Simulation summary

r²SCAN predicts that CrTe [F-43m] has a shear modulus μ of 5 GPa and a modulus of elasticity in tension of 13 GPa.